| formula | symmetry | case | theory | remark | calculated band-gap energy [eV] | expt. |
|---|---|---|---|---|---|---|
| Au₄AgGa | Cmmm | - | HSE12 | doubtful: it relaxed to a cell whose proportions differ from the given one's by over 8% | 0.00 | - |
| FeNbO3 | R-3 | - | PBEsol | - | 0.00 | - |
| Na₃Sr₃Sb₂Bi | P-62m | - | r²SCAN | - | 1.20 | - |
| V₂MoAl | P4₂/mmc | - | LAK | - | 0.00 | - |
| monoclinic barium bismuthate | C2/m | at 6 GPa | r²SCAN | - | 0.30 | - |
| ordered Hg₀.₄Mg₀.₆S₀.₈Se₀.₂ | R3m | - | EV93 | - | 1.11 | - |
| KTlO | C2/m | - | HSE06 | - | 1.85 | - |
| Pt₃Ir₂Co₅ | P3m1 | +2.25% biaxial strain in the (0001) plane | optB88-vdW | - | 0.00 | - |
| hexagonal close-packed argon | - | - | rVV10 | - | 8.31 | Ar (solid): band gap 14.2 eV (ionization to conduction band bottom) |
| MoIr₂Co | Ama2 | +3% uniaxial strain along [100] | TM | - | 0.00 | - |
| ordered Cd₀.₇₅Zn₀.₂₅S₀.₇₅Se₀.₂₅ | P4/mmm | - | LDA | - | 0.00 | - |
| Ga₄BP₅ | R3m | at 9 GPa | AK13 | - | 1.13 | - |
| tetragonal scheelite bismuth vanadate | - | -1% uniaxial strain along [001] | HSE06 | - | 3.38 | - |
| FeCu₇ | Fm-3m | - | HSE06 | not the ground state | 0.00 | - |
| ZnSnCl₆ | R-3 | -1.5% biaxial strain in the (0001) plane | r²SCAN | - | 2.42 | - |
| C20H10N4O2 | P-1 | at 1 GPa | M08-SO | - | 4.10 | - |